First-principles data

amorphous form of InGaZnO4, O atom (bonded to 2 In, 1 Ga and 1 Zn; 2.78 Å from the defect) at interstitial H (charge +1; as a hydroxyl; nearest metals Ga at 2.6 Å, In at 2.6 Å, Zn at 2.6 Å, Zn at 2.9 Å and Ga at 3.2 Å)
functional: r²SCAN
remark: such values missed their lab check; a learned potential made the glass; includes a lasting rearrangement of the glass
nuclear quadrupole coupling constant C_Q of ¹⁷O: -0.71 MHz
ηQ: 0.22

zinc-blende AlAs in F-43m, O migration by the interstitial mechanism, path: the lowest for long-range travel, charge 0
functional: r²SCAN
remark: a rival form or path lies close; not checked against measurements
lowest principal component of the activation elastic dipole tensor, transition state minus the orientation average of the ground state (positive if the crystal expands): -6.7 eV
intermediate principal component of the activation elastic dipole, saddle point minus orientation-averaged ground state (positive if it expands the crystal): -2.2 eV
ΔP_max, largest principal elastic dipole of the transition state after subtracting the orientation-averaged ground-state dipole (positive for dilatation of the crystal): -0.7 eV

otherwise H-terminated 4H-SiC(000-1) with bilayer steps, reaction CH3* + H* → CH2* + H2(g) (elimination from an adsorbed fragment; the group's H leaves with the other site's H, and its C atom bonds to that site) at two neighbouring atoms of a step's edge (Si-CH3 and Si-H), surface cell area 2.62 nm²
functional: rev-vdW-DF2//r2SCAN+rVV10
remark: not checked against measurements
E_rxn to fully separated products: 2.53 eV
surface reaction energy excluding product desorption: 2.47 eV
E_des of the gaseous product: 0.06 eV

monoclinic HfO2 in P21/c, interstitial N, charge -1, on the O site with 3 Hf at 2.04 to 2.14 Å, atom: O with 1 N at 1.51 Å and 3 Hf at 2.20 to 2.30 Å, 1.5 Å from the defect
functional: PBEsol ΔSCF on r2SCAN geometries
remark: such values missed their lab check
O 1s core-level shift relative to the same site in the perfect crystal: 1.23 eV
O 1s core-level binding energy shift relative to the average over O sites in the perfect crystal: 0.99 eV

reaction Ni(dmap)* + H* → Ni* + Hdmap* on Ni-terminated δ-Ni2Si(100) (axes b < a < c), Hdmap: 1-dimethylamino-2-propanol, dmap: 1-dimethylamino-2-propoxide
functional: harmonic transition-state theory on r2SCAN+rVV10//rev-vdW-DF2
remark: the same calculation in rev-vdW-DF2 missed its lab check on barriers; the saddle is only one stage's, and another may be higher; DFT didn't follow the whole path
log10 of the forward reaction rate per site in s⁻¹ at unit coverages and 200 °C: -0.8
log10 of the forward reaction rate per site in s⁻¹ at unit coverages and 300 °C: 1.6
log10 of the forward reaction rate per site in s⁻¹ at unit coverages and 400 °C: 3.3
log10 of the reverse reaction rate per site in s⁻¹ at unit coverages and 300 °C: 5.2

hydrogenated amorphous silicon carbonitride (SiCN:H) with 39% H (modelled as Si36N22C28H54), reaction Si-H + H2O → Si-OH + H2 of one molecule with one Si-H bond, at one 1.49 Å bond picked for a low transition state, with the attacked Si bonded to 1 H, 2 N and 1 C, and the leaving H to 1 Si
functional: r2SCAN on r2SCAN+rVV10 geometries
remark: barely checked against measurements; the glass is a bond-switching model; other bonds change too; probably about 0.2 eV too low, to judge by coupled cluster on molecules
ΔE‡ (relative to the separated gas molecule and glass): 1.30 eV
activation energy Ea from the lowest-energy pre-reaction state at the bond: 1.56 eV

bare W(110), reaction HfCl4 → HfCl3* + Cl* at a full inhibitor layer of iodoethane (bound by EtI → C2H4* + I* + ½ H2; 2.7 per nm²), less one molecule per cell,, 1.48 nm² cell
functional: r2SCAN+rVV10
remark: not checked against measurements; a lower path may exist; from a constrained structure, not a true saddle; the inhibitors move aside, over an unknown barrier; the reference layer relaxed to a lower form; the top may be a constrained point on the way into the layer
transition-state energy relative to the separated reactants: -0.69 eV
ΔETS, inhibited minus uninhibited surface, each at its best site: 2.33 eV

adlayer of Cp on N-terminated ε-TaN(10-11), 1.12 nm² surface supercell
functional: rev-vdW-DF2
remark: not checked against measurements; a forced packing, past saturation
average formation energy per adsorbate at a coverage of 4.5 nm⁻², relative to gas-phase CH4 and H2: 5.07 eV